Simulation summary

DFT-HSE06 predicts that Ag2HgGeS4 (I-42m) (-1% biaxial strain in the (001) plane) has a minimum optical phonon frequency ω_min at the Γ point (imaginary modes negative) of 29.80 cm^-1. HSE06+D3(BJ) gives BiIn2S2Sb (Cm, no. 8) (-3% axial strain along [010] at fixed cross-section) a minimum optical phonon frequency ω_min at the Γ point (imaginary modes negative) of 50.15 cm^-1. HSE03 gives NbMo3 (Immm) a minimum optical phonon frequency ω_min at the Γ point (imaginary modes negative) of 181.9 cm^-1. DFT-HSE06 predicts that Na2O4Pd3 (Immm, no. 71) (uniaxial strain ε = -1% along [001]) has a minimum optical phonon frequency ω_min at the Γ point (imaginary modes negative) of 75.76 cm^-1. DFT-PBEsol predicts that ordered Si0.5Sn0.5O2 (Cmmm, no. 65) has a minimum optical phonon frequency ω_min at the Γ point (imaginary modes negative) of 135.7 cm^-1, a mean κ_lat (T = 300 K) of 28.31 W/(m K) and a mean κ_lat of the monoisotopic crystal at T = 300 K of 29.43 W/(m K). DFT-r2SCAN gives copper(II) orthovanadate (Cu3V2O8) (P-1, no. 2) a minimum optical phonon frequency ω_min at the Γ point (imaginary modes negative) of 76.25 cm^-1. DFT-PBEsol gives AuPd5Ta4 (Cmmm, no. 65) a minimum optical phonon frequency ω_min at the Γ point (imaginary modes negative) of 78.02 cm^-1. DFT (LDA) gives vanadium mononitride (VN) (I4_1md, no. 109) a minimum optical phonon frequency ω_min at the Γ point (imaginary modes negative) of 307.6 cm^-1. PET-OMat-S (machine-learned potential) gives wurtzite magnesium selenide (P6_3mc, no. 186) (-1.5% biaxial strain parallel to (10-10)) a minimum optical phonon frequency ω_min at the Γ point (imaginary modes negative) of 56.59 cm^-1. CHGNet 0.3.0 (machine-learned potential) gives stannite CZGS (I-42m, no. 121) (-1.5% biaxial strain in (001), no Poisson relaxation) a minimum optical phonon frequency ω_min at the Γ point (imaginary modes negative) of 43.72 cm^-1. DFT-PBEsol predicts that Hf3P4V (P3m1, no. 156) has a minimum optical phonon frequency ω_min at the Γ point (imaginary modes negative) of 91.17 cm^-1. MACE-MPA-0 (machine-learned potential) gives LaNbS4 (C2/c, no. 15) a minimum optical phonon frequency ω_min at the Γ point (imaginary modes negative) of 59.36 cm^-1.